DFT results

ωB97M-V//ωB97X-D3(BJ) predicts that the gas-phase ion-pair formation e⁻ + ZnHPh → ZnPh⁺ + H⁻ + e⁻ (remark: not checked against measurements) has an E_th (thermochemical, 0 K) of 9.74 eV.
r2SCAN-D4//ωB97X-D3(BJ) predicts that the gas-phase electron-impact dissociative ionization e + GaF₂ → GaF⁺ + F + 2e (remark: not checked against measurements) has an E_th (thermochemical, 0 K) of 13.58 eV.
PBE0-D3(BJ)//ωB97X-D3(BJ) gives the gas-phase dissociative ionization e⁻ + ZrCl(NH2)2 → ZrCl(NH2) + NH2⁺ + 2 e⁻ (remark: not checked against measurements; a ground state's spin is unsure) an E_th (thermochemical, 0 K) of 15.55 eV.
ωB97M-V//ωB97X-D3(BJ) predicts that the dipolar dissociation (DD) channel e⁻ + SiCl₃(NH₂) → [NH₂]⁻ + [SiCl₃]⁺ + e⁻ (gas phase) (remark: not checked against measurements) has an E_th (thermochemical, 0 K) of 11.82 eV.
PBE0-D3(BJ)//ωB97X-D3(BJ) predicts that the fragmentation of gaseous ZnCl(NH₂) into ZnCl and NH₂⁻ upon electron capture (remark: not checked against measurements) has an E_th (thermochemical, 0 K) of 2.82 eV.
B2GP-PLYP-D3(BJ)//ωB97X-D3(BJ) gives the gas-phase dissociative electron attachment e⁻ + MgH(vinyl) → Mg(vinyl)⁻ + H (remark: not checked against measurements) an E_th (thermochemical, 0 K) of 1.96 eV.
ωB97M-V//ωB97X-D3(BJ) predicts that the gas-phase ion-pair formation e⁻ + MoCl4(NEt2) → MoCl4⁻ + NEt2⁺ (rearranged) + e⁻ (remark: not checked against measurements; far from the other functionals) has an E_th (thermochemical, 0 K) of 3.92 eV.
r2SCAN-D4//ωB97X-D3(BJ) predicts that the gas-phase dissociative electron attachment e⁻ + SiH(NMe2)3 → SiH(NMe2)2 + NMe2⁻ (remark: not checked against measurements) has an E_th (thermochemical, 0 K) of 3.34 eV.
CCSD(T)//ωB97X-D3(BJ) predicts that the dissociative (e,2e) reaction of gas-phase TeI leading to I⁺ and atomic Te (remark: not checked against measurements) has an E_th (thermochemical, 0 K) of 11.95 eV.
B2GP-PLYP-D3(BJ)//ωB97X-D3(BJ) predicts that the gas-phase dissociative electron attachment e⁻ + MgH(iPr) → MgH + iPr⁻ (remark: not checked against measurements) has an E_th (thermochemical, 0 K) of 2.47 eV.
B2GP-PLYP-D3(BJ)//ωB97X-D3(BJ) gives the gas-phase dissociative electron attachment e⁻ + MgCpH → MgH + Cp⁻ (remark: not checked against measurements) an E_th (thermochemical, 0 K) of 1.86 eV.
B2GP-PLYP-D3(BJ)//ωB97X-D3(BJ) gives the gas-phase ion-pair formation e⁻ + AlMeCl → AlMe⁺ + Cl⁻ + e⁻ (remark: not checked against measurements) an E_th (thermochemical, 0 K) of 7.78 eV.
ωB97M-V//ωB97X-D3(BJ) predicts that the gas-phase dissociative electron attachment e⁻ + WF5(OEt) → WF5 + OEt⁻ (remark: not checked against measurements) has an E_th (thermochemical, 0 K) of 2.18 eV.
ωB97M-V//ωB97X-D3(BJ) gives the gas-phase ion-pair formation e⁻ + SiCpCl2 → SiCpCl⁺ + Cl⁻ + e⁻ (remark: not checked against measurements) an E_th (thermochemical, 0 K) of 6.93 eV.
PBE0-D3(BJ)//ωB97X-D3(BJ) predicts that the dissociation of gas-phase SnF₄(C₂H₄) on electron capture into neutral F and a loose fragment complex of overall formula SnF₃(C₂H₄)⁻ (remark: not checked against measurements) has an E_th (thermochemical, 0 K) of 0.50 eV.
r2SCAN-D4//ωB97X-D3(BJ) predicts that the gas-phase ion-pair formation e⁻ + SiH2(PH3) → SiH2⁻ + PH3⁺ + e⁻ (remark: not checked against measurements) has an E_th (thermochemical, 0 K) of 9.55 eV.
r2SCAN-D4//ωB97X-D3(BJ) predicts that the gas-phase dissociative electron attachment e⁻ + SiF2(NMe2) → SiF2 + NMe2⁻ (remark: not checked against measurements) has an E_th (thermochemical, 0 K) of 1.77 eV.
PBE0-D3(BJ)//ωB97X-D3(BJ) gives the ionizing electron–WF₄(OH) collision producing WF₄ + OH⁺ + 2e in the gas phase (remark: not checked against measurements) an E_th (thermochemical, 0 K) of 16.99 eV.
ωB97M-V//ωB97X-D3(BJ) gives the Mo(C₄H₆)(CO)⁺ + CO + 2e⁻ channel in electron ionization of gas-phase Mo(C₄H₆)(CO)₂ (ligand: butadiene) (remark: not checked against measurements; far from the other functionals; a ground state's spin is unsure) an E_th (thermochemical, 0 K) of 8.27 eV.
ωB97M-V//ωB97X-D3(BJ) predicts that the gas-phase DEA reaction TaOI₂ + e⁻ → TaOI⁻ + I (remark: not checked against measurements; includes a large, rough spin-orbit shift) has an E_th (thermochemical, 0 K) of 1.71 eV.
ωB97M-V//ωB97X-D3(BJ) gives the gas-phase dissociative ionization e⁻ + LaMe2(OH) → LaMe(OH)⁺ + CH3 + 2 e⁻ (remark: not checked against measurements) an E_th (thermochemical, 0 K) of 7.73 eV.
r2SCAN-D4//ωB97X-D3(BJ) gives the gas-phase DEA reaction HfHF₂ + e⁻ → HfF₂⁻ + H (remark: not checked against measurements) an E_th (thermochemical, 0 K) of 2.28 eV.
r2SCAN-D4//ωB97X-D3(BJ) predicts that the gas-phase dissociative ionization e⁻ + MoCl(OH) → MoCl + OH⁺ + 2 e⁻ (remark: not checked against measurements) has an E_th (thermochemical, 0 K) of 17.00 eV.
B2GP-PLYP-D3(BJ)//ωB97X-D3(BJ) predicts that the gas-phase dissociative ionization e⁻ + SnMe(NMe2) → SnMe⁺ + NMe2 + 2 e⁻ (remark: not checked against measurements) has an E_th (thermochemical, 0 K) of 9.51 eV.